Simulation summary

Calculations on the C2H4/Rh(100) adsorption system with detailed balance with unit sticking on optB88-vdW//rev-vdW-DF2 (remark: the same calculation in rev-vdW-DF2 missed its lab check on binding energies) yield a log10(k_des/s⁻¹) at 200 °C of 1.7, a log10(k_des/s⁻¹) at 300 °C of 4.2 and a log10(k_des/s⁻¹) at 400 °C of 5.9.